DFT results

## InSb (F-43m), in shear on (111) along [11-2], other stresses relaxed
GGA-PBEsol results
remark: the same calculation in r2SCAN missed its lab check
theoretical shear strength at the first true-stress peak: 2.28 GPa